| compound | space group | case | theory | remark | result |
|---|---|---|---|---|---|
| K2H2FeOF5 | C2/c | cesium dopant on a potassium site, 1-in-8 replacement | WC | - | total magnetic moment per cell 20 Bohr magnetons; largest local spin magnetic moment μ_spin 4.124 Bohr magnetons |
| BaV3O8 | P21/m | lanthanum dopant on a barium site, 1-in-4 replacement | r2SCAN | - | total magnetic moment per cell 5 Bohr magnetons; largest local spin magnetic moment μ_spin 0.870 Bohr magnetons |
| BaTl2S2 | R-3m | cadmium dopant on a thallium site, 1-in-14 replacement | LDA | doubtful: the moment doesn't fit the electron count, so bands are partly filled on this k-mesh | total magnetic moment per cell 0.863 Bohr magnetons; largest local spin magnetic moment μ_spin 0.243 Bohr magnetons |
| Ba2LaNbO6 | C2/m | iridium dopant on a niobium site, 1-in-4 replacement | rev-vdW-DF2 | - | total magnetic moment per cell 2 Bohr magnetons |
| rorisite (CaFCl) | P4/nmm | neutral Cl vacancy, 48-atom cell | r2SCAN | - | total magnetic moment per cell 1 Bohr magnetons; largest local spin magnetic moment μ_spin 0.023 Bohr magnetons |
| AsOF | P21 | neutral hydrogen interstitial defect, supercell size: 36 atoms | MS-PBEl | - | total magnetic moment per cell 1 Bohr magnetons; largest local spin magnetic moment μ_spin 0.419 Bohr magnetons |
| Li2CrF6 | P42/mnm | palladium dopant on a lithium site, 1-in-8 replacement | r2SCAN+rVV10 | - | total magnetic moment per cell 11 Bohr magnetons; largest local spin magnetic moment μ_spin 2.126 Bohr magnetons |
| 1T-vanadium(IV) selenide | - | silicon dopant on a selenium site, 1-in-18 replacement | HSE03 | - | total magnetic moment per cell 10.58 Bohr magnetons; largest local spin magnetic moment μ_spin 1.652 Bohr magnetons |
| rutile germanium(IV) oxide | P42/mnm | niobium dopant on a germanium site, 1-in-8 replacement | SCAN+rVV10 | - | total magnetic moment per cell 1 Bohr magnetons; largest local spin magnetic moment μ_spin 0.748 Bohr magnetons |
| SrTa4O11 | P6322 | Mo substituting for Ta (site 2 of 2), 1 in 8 | BLYP | - | total magnetic moment per cell 1 Bohr magnetons; largest local spin magnetic moment μ_spin 0.774 Bohr magnetons |
| K3HWOS4 | Pmn21 | phosphorus dopant on a sulfur site (site 2 of 3), 1-in-16 replacement | r2SCAN | - | total magnetic moment per cell 1 Bohr magnetons |
| sulphotsumoite (Bi3Te2S) | - | zinc dopant on a bismuth site (next to 3 Bi), x_Zn = 5.56% | r2SCAN+D3(BJ) | doubtful: the moment doesn't fit the electron count, so bands are partly filled on this k-mesh | total magnetic moment per cell 0.556 Bohr magnetons; largest local spin magnetic moment μ_spin 0.053 Bohr magnetons |
| YPS | Pnma | Sr substituting for Y (site 2 of 2), 1 in 16 | PBEsol | doubtful: the cell isn't fully relaxed | total magnetic moment per cell 0.000 Bohr magnetons; largest local spin magnetic moment μ_spin 0.000 Bohr magnetons |
| Cd4Se3Te | Pc | Bi substituting for Te, 1 in 4 | r2SCAN+rVV10 | - | total magnetic moment per cell 1 Bohr magnetons; largest local spin magnetic moment μ_spin 0.295 Bohr magnetons |
| CsTlZn2Sb2 | P-3m1 | neutral Zn-on-Sb antisite, 24-atom cell | PBEsol | doubtful | total magnetic moment per cell 0.444 Bohr magnetons; largest local spin magnetic moment μ_spin 0.042 Bohr magnetons |
| Cs2HfF4Cl2 | C2/m | selenium dopant on a chlorine site, 1-in-8 replacement | r2SCAN | - | total magnetic moment per cell 1 Bohr magnetons; largest local spin magnetic moment μ_spin 0.671 Bohr magnetons |